Within optB88-vdW//rev-vdW-DF2, Mo(N(CH3)2)4 adsorbed on Si-terminated tetragonal MoSi2(112) (remark: the same calculation in rev-vdW-DF2 missed its lab check; some starts fell apart, so it may be short-lived) is found to have an Ead (negative = bound) of -3.19 eV and an energy of formation from Mo(s), CH4(g), NH3(g) and H2(g) of 5.64 eV.

The etch step *GaCl + HCl(g) → *GaCl-Cl + H (on 1 N), where Cl is shared with Ga and Ga (HCl splitting its H-Cl bond) on GaN (0001) slab carrying 0.75 Cl per top Ga (one Ga at the site coordinated before the step to N at 1.94, 1.95 and 1.97 Å and Cl at 2.17 Å, 1.05 nm² simulation cell) was studied in HSE06-D3(BJ)//r²SCAN+rVV10 (remark: not checked against measurements; the polar slab has an unscreened field), where its adsorption energy before reaction (negative if bound) equals -0.22 eV and its product energy with respect to the separated reactants equals 0.77 eV.

Within LAK on r²SCAN geometries, an O atom (bonded to 3 In and 1 Ga at 1.92 to 2.30 Å) in amorphous In-Ga-O with In:Ga = 2:1 (defect-free, melt-quenched sample 7) (remark: such values missed their lab check; a learned potential made the glass) is found to have a C_Q(¹⁷O) of 3.08 MHz.

the reaction Sc(N(CH3)2)2* → Sc(N(CH3)2)* + N(CH3)2* on Sc/Si-terminated ScSi(010) (axes c < a < b) was studied in rev-vdW-DF2 (remark: the saddle has no imaginary mode on a rigid slab), where its dTS(Sc-N), breaking bond equals 3.98 Å, its net atomic Bader charges summed over the adsorbate in the transition state equals -0.73 e and its zero-point energy correction to the forward activation energy equals -0.03 eV.

Within r²SCAN on r²SCAN+rVV10 geometries, a Cl atom (bonded to Hf; one of 4 alike) of intact adsorbed HfCl4 on amorphous Si3N4 with 4.3 F and 4.3 NH per nm² (coverage 0.86 per nm²) (remark: one small patch, and a learned potential made the glass; the surface is metastable, as it has a lower form) is found to have a Cl Bader charge (ground state) of -0.62 e, a Bader charge of Cl with the core hole (hole charge included) of 0.09 e, a Bader electrons gained by the adsorbate upon core-hole creation (overestimates the charge transfer) of 0.09 and an initial-state Cl 2p3/2 CLS range over like atoms (max − min) of 0.58 eV.

Within ωB97X-D3(BJ), the gas-phase TS for protolytic formation of Mo(CH2CHCH2)3I from Mo(CH2CHCH2)4 and HI with release of CH3CHCH2 (spin multiplicity 1, reaction step 2/2) is found to have an imaginary frequency ν‡ (absolute value) of 68 cm-1, a H–I bond length for the shorter additional bond between the two reactants of 2.63 Å, a H–I Mayer bond order (shorter extra bond linking the reactants) of 0.14, a H–I bond length for the longer additional bond between the two reactants of 2.69 Å, a bond order (Mayer) of the longer extra hydrogen–iodine bond joining the two reactants of 0.13 and a Hirshfeld charge of the first reactant fragment of 0.58 e.

Within r²SCAN+rVV10, Mg-doped polar orthorhombic Hf0.75Zr0.25O2 (Pca2₁) with Mg on 3.12% of cation sites and charge-compensating vacancies on 1.56% of O sites (fully relaxed, one Hf23Zr8MgO63 SQS, uniform switching through the tetragonal P4_2/nmc structure) (remark: this method missed its lab check; real films switch at far lower fields) is found to have an intrinsic coercive field for forward switching, from the steepest slope of the energy path of 13.7 MV/cm and an intrinsic Ec from the steepest slope of the path (backward) of 12.6 MV/cm.

Within DFT (r2SCAN), an Al–W defect pair (Al_Hf–W_Hf) in monoclinic HfO2 [P21/c] (lowest-energy structure taken separately for each charge) (remark: the supercell may bias an open shell's anisotropy; not checked against measurements) is found to have a lowest principal value of the force dipole tensor at defect charge q = -1, Fermi level at the top of the valence band (positive when it dilates the crystal) of -19.7 eV, an elastic dipole P_mid (intermediate eigenvalue, positive for outward expansion of the crystal), charge -1, EF = VBM of -6.4 eV and a highest elastic dipole principal value for the defect with charge -1, Fermi level at the top of the valence band (expansion positive) of -4.9 eV.

A C–F defect pair (C_O–F_O) in ordered Hf0.5Zr0.5O2 [Pc] (polar orthorhombic phase, Hf and Zr in alternate (001) planes, charge 0, spin 1/2, on the O site with 1 Hf and 2 Zr at a mean 2.11 Å and the O site with 2 Hf and 2 Zr at a mean 2.19 Å, about C1 symmetry, nucleus: O with 2 Zr at 2.00 to 2.19 Å and 1 Hf at 2.16 Å, 2.81 Å from the atom with the most spin) was studied in r²SCAN on HSE06 geometries (remark: this charge is never the stable one; in a test radical the isotropic part was over 25% off the all-electron value), where its isotropic part of the ¹⁷O hyperfine tensor equals -8.83 MHz and its A_dip(¹⁷O) (A∥ = A_iso + 2A_dip) equals -3.35 MHz.

A Ga–H defect pair (Ga_Al–H_i) in AlN (charge -1, Cs symmetry, local vibrational mode: the 3rd highest of 3) was studied in HSE06 at r²SCAN's lattice, where its mode frequency (harmonic) equals 1375 cm-1.

A Si atom (in C2H7O3Si; bonded to 3 O, and to O of the surface) of the adsorbed product of the step O-Si(OMe)3* + H2O → O-Si(OH)(OMe)2* + MeOH (earlier: Si(OMe)4 binds at O-H and loses OMe as MeOH) on amorphous SiO2 with 4.1 OH per nm² (coverage 0.69 per nm²) was studied in r²SCAN+rVV10 (remark: one small patch, and a learned potential made the glass; the surface is metastable, as it has a lower form; the product may have lower forms), where its smallest bonded Si–O distance equals 1.61 Å, its largest bond length d(Si–O) equals 1.64 Å, its adsorbate–substrate bond distance d(Si–O) equals 1.64 Å and its vertical offset Δz from the highest non-H atom of the pre-adsorption surface equals 0.7 Å.

Within r²SCAN+rVV10 on rescaled r²SCAN geometries, a P interstitial defect (P_i) in cubic W [Pm-3n] (P absorbed from P2 gas into its preferred site, coordinated to 5 W) (remark: not checked against measurements) is found to have a solution energy without ZPE correction of 2.89 eV and a ZPE-corrected solution energy (ZPE from r2SCAN) of 2.95 eV.

Within binary-encounter-Bethe (BEB) theory on G0W0 levels//ωB97X-D3(BJ), gaseous OsMe2 (name: dimethylosmium) (remark: not checked against measurements) is found to have a total electron-impact ionization cross section Q_ion(50 eV) of 14.5 Å², a total electron-impact ionization cross section Q_ion(70 eV) of 14.8 Å², a total electron-impact ionization cross section Q_ion(100 eV) of 14.1 Å², a total electron-impact ionization cross section Q_ion(200 eV) of 10.9 Å², a total electron-impact ionization cross section Q_ion(500 eV) of 6.30 Å² and a total electron-impact ionization cross section Q_ion(1000 eV) of 3.80 Å².

A Zn atom (bonded to 4 O; 3.50 Å from the defect) at an O vacancy holding one H (charge -1; as H on metal; the missing O was bonded to 1 Ga and 3 Zn; nearest metals Zn at 1.5 Å, Ga at 1.7 Å, Zn at 2.0 Å, Zn at 2.3 Å and Ga at 3.4 Å) in amorphous phase of In-Ga-Zn-O with 1:3:6 cation stoichiometry was studied in DFT (r2SCAN) (remark: such values missed their lab check; a learned potential made the glass; metals trap two of the electrons, and in HSE06 such forms are almost never as stable as charge +1), where its C_Q (e²qQ/h) of ⁶⁷Zn equals 30.7 MHz and its asymmetry ηQ of the quadrupole coupling tensor equals 0.56.

Within LAK on r²SCAN geometries, an O atom (bonded to 1 In and 2 Ga at 1.81 to 2.31 Å) in amorphous In-Ga oxide (In:Ga = 1:5) (defect-free, quenched sample 6) (remark: such values missed their lab check; a learned potential made the glass) is found to have a C_Q(¹⁷O) of 4.63 MHz.

the gas-phase ion-pair formation e⁻ + SbPhCl2 → SbPhCl⁺ + Cl⁻ + e⁻ was studied in CCSD(T)//ωB97X-D3(BJ) (remark: not checked against measurements), where its thermochemical threshold at 0 K equals 7.25 eV.

Within r²SCAN on r²SCAN+rVV10 geometries, a Cl atom (bonded to Si; Cl-Si 2.11 Å; one of 4 alike) of intact adsorbed Si2Cl6 on clean, dimerized Si0.5Ge0.5(100) with p(2x2) dimer buckling (adsorbate coverage of 0.82 per nm²) (remark: one random arrangement of the alloy; at best metastable, as a reacted form is lower) is found to have a Cl Bader charge (ground state) of -0.74 e, a Bader charge of Cl with the core hole (hole charge included) of -0.04 e, a Bader electrons gained by the adsorbate upon core-hole creation (overestimates the charge transfer) of 0.28 and an initial-state Cl 2p3/2 CLS range over like atoms (max − min) of 0.26 eV.

Al(acac)Cl2 adsorbed on Al/Cu-terminated η2-CuAl(001) (axes b < c < a) (acac: acetylacetonate) was studied in rev-vdW-DF2, where its shortest Al–Cu bond length between adsorbate and surface equals 2.70 Å, its shortest Al-Al bond length at the adsorbate/surface interface equals 2.80 Å, its shortest O–Al bond length between adsorbate and surface equals 1.82 Å, its shortest C–Al bond length between adsorbate and surface equals 2.14 Å, its shortest Cl–Al bond length between adsorbate and surface equals 2.25 Å and its longest carbon-carbon bond length in the adsorbate equals 1.52 Å.

Within harmonic transition-state theory on r²SCAN+rVV10//rev-vdW-DF2, the reaction AlH3(N(CH3)3)* → AlH2(N(CH3)3)* + H* on Al-terminated γ-TiAl(110) precovered with 8.8 CH3 per nm² (surface cell area 1.37 nm²) (remark: the same calculation in rev-vdW-DF2 missed its lab check on clean surfaces' barriers; the surface itself rearranges; the layer rearranges into a lower form than its reference; it may split as it lands; counts from the reactant's rearranged layer; the search may have missed a lower arrangement of the layer; may include a further rebuilding of the surface; the layer is metastable; the slab's lower magnetic state isn't used; may be too fast, as any rise to the separated fragments isn't counted) is found to have a log10 of the forward rate constant in s⁻¹ at 200 °C of 4.5, a log10 of the forward rate constant in s⁻¹ at 300 °C of 6.0 and a log10 of the forward rate constant in s⁻¹ at 400 °C of 7.1.

Within HSE06 ΔSCF on r²SCAN+rVV10 geometries, a C atom (bonded to 3 H and N; one of 8 alike) of intact adsorbed Zr(NMe2)4 on hydroxylated (0001) surface of α-Al2O3 with a bridging OH density of 15.3 nm⁻² (adsorbate coverage of 0.73 per nm²) (remark: not checked against measurements) is found to have a ΔBE C 1s vs. isolated Zr(NMe2)4 molecule (C bonded to 3 H and N, 8-atom average) of -1.23 eV.

Within harmonic transition-state theory on rev-vdW-DF2, the reaction SiHCl3* → SiHCl2* + Cl* on Si-terminated CoSi2(111) precovered with 5.4 Co per nm² (1.12 nm² cell) (remark: this method missed its lab check on clean surfaces' barriers; it may split as it lands; the program warned about an electronic state; DFT didn't follow the whole path) is found to have a log10 of the forward rate constant in s⁻¹ at 200 °C of 9.9, a log10 of the forward rate constant in s⁻¹ at 300 °C of 10.4 and a log10 of the forward rate constant in s⁻¹ at 400 °C of 10.7.

Within optB88-vdW//rev-vdW-DF2, the dissociation of adsorbed HCOOH into adsorbed HCOO and H on Rh(111) at an EtCp precoverage of 1.9 nm⁻² (surface cell area 1.57 nm²) (remark: the same calculation in rev-vdW-DF2 missed its lab check on clean surfaces' barriers) is found to have a forward activation barrier from the adsorbed reactant of 0.15 eV and a transition-state energy relative to the separately adsorbed products of 0.87 eV.

Within HSE06 at r²SCAN's lattice, a N–vacancy defect pair (N_O–Vac_O) in hexagonal La2O3 [P-3m1] (charge state 0, occupying a 4-coordinated and a 6-coordinated O site, Cs point symmetry) is found to have a mean separation of the defect's nitrogen atom from 3 neighbouring lanthanum atoms of 2.338 Å.

the aqueous cleavage of the Si-C bond of Si(OH)3-C6H5 (a cluster model of a low-k film, as made or after a plasma) by OH⁻ (1 M etchant, 3 more waters treated explicitly, associative channel) was studied in PBE0-D3(BJ)/SMD//B3LYP-D4 (remark: this method missed its lab check; the change with temperature is unreliable; B3LYP-D4 and ωB97M-V disagree, so the saddle may be misplaced), where its decadic logarithm of the Eyring–Polanyi rate per bond in s⁻¹ at 80 °C with etchant at 1 mol dm⁻³ equals -5.4.

Within r²SCAN+rVV10, a short-circuited bottom SrRuO3(001) (SrO-terminated) / tetragonal P4mm BaTiO3(001) / top SrVO3(001) (SrO-terminated) capacitor (17 cation planes thick, ending in TiO2, cubic perovskite SrRuO3 and cubic perovskite SrVO3 strained to fit the film, abrupt single-domain model, polarized away from the top interface, reached by spontaneous reversal from the opposite polarity, planes counted from the interface that the polarization points away from) (remark: not checked against measurements) is found to have a cation ⟨q_Bader⟩ in cation layer 13 of 2.29 e, a cation ⟨q_Bader⟩ in cation layer 14 of 1.56 e, a cation ⟨q_Bader⟩ in cation layer 15 of 2.29 e, a cation ⟨q_Bader⟩ in cation layer 16 of 1.56 e and a cation ⟨q_Bader⟩ in cation layer 17 of 2.28 e.

heavily manganese-doped GaN (P63mc, 2.78% of the gallium replaced, 1.2×10²¹ dopant atoms/cm³) (neutral impurities periodically arranged on sites of 3m symmetry, undoped crystal's r2SCAN cell dimensions, no spin-orbit interaction) was studied in DFT (r2SCAN) (remark: not checked against measurements), where its mean energy of the minority-spin Mn d level in the conduction band above the valence band edge equals 3.86 eV, its minimum energy of the minority-spin Mn d band within the conduction band, measured from the valence-band edge equals 3.59 eV, its top of the minority-spin Mn d level in the conduction band above the valence band edge equals 4.47 eV, its occupancy of the minority-spin Mn d resonance in the conduction band equals 0.0 % and its Mn-projected weight of the minority-spin Mn d level within the conduction band equals 76 %.

Within rev-vdW-DF2, an ordered monolayer of the phosphonic acid C11H25O3P (R-PO(OH)2 → RPO3H* + ½ H2, R = undecyl) on bare Pt(111) (5 molecules per nm², 1 per cell) (remark: not checked against measurements) is found to have a bare-surface work function Φ0 of 5.98 eV.

Ru substituting for Mo at the coincidence interface of tetragonal MoSi2(110) with β-Si3N4(0001) (one solute atom per 0.53 nm², matched at 3:1 surface cells, rotated by 29.9°, Si3N4 strained by 3.1% and 2.8%) was studied in DFT (PBEsol) (remark: the same calculation in r2SCAN missed its lab check; an idealized interface, with no sites tried inside the Si3N4; the fracture surfaces are metastable; includes a transfer of charge that parted faces wouldn't have), where its solute-induced change in the work of separation per solute atom in the Rice-Wang model, solute on the Si3N4 side after fracture (negative = embrittling) equals 5.44 eV.

Within r²SCAN ΔSCF on HSE06 geometries, a Si atom (bonded to 1 O at 1.77 Å, 2 Si at 2.42 to 2.43 Å and 1 Hf at 3.08 Å; 1.3 Å from the defect's centre; 0.1 Å into the Si from the interface) at an O vacancy (charge 0; 1.0 Å into the amorphous HfO2 from the interface) in a stack of HfO2/Si(001) interface (remark: atoms' shifts narrowly missed their lab check; one small model of the interface; the frozen core made Si's shifts 12% too large in test molecules) is found to have a BE(Si 2p) − mean BE(Si 2p inside defect-free Si) of 0.83 eV.

an N vacancy near the interface of Si3N4 on Si(001) (0.3 Å into the amorphous Si3N4 from interface 1) was studied in DFT (r2SCAN) (remark: one site in one model; one charge is only metastable; the defect moves or rebonds away from this site; the carrier is trapped on other atoms nearby; the same calculation in HSE06 missed its lab check), where its defect level (+1/0) above EV of silicon equals 3.69 eV.

Within PBE0-D3(BJ)/SMD//B3LYP-D4, NH2O⁻ attack in aqueous solution that breaks the Si–Si bond of Si(OH)F-Si on a (100)-type edge of a ten-atom silicon cage passivated with hydrogen (1 M etchant, 3 more waters treated explicitly, associative channel) (remark: this method missed its lab check; the change with temperature is unreliable) is found to have a decadic logarithm of the Eyring–Polanyi rate per bond in s⁻¹ at 80 °C with etchant at 1 mol dm⁻³ of 8.6.

the formation of CN* and H* from HCN* on the Al/Ir-terminated IrAl(110) slab with Al preadsorbed at an areal density of 15.6 nm⁻² (surface cell area 1.02 nm²) was studied in rev-vdW-DF2 (remark: this method missed its lab check on clean surfaces' barriers; the surface itself rearranges), where its transition-state energy relative to the separately adsorbed products equals 0.93 eV.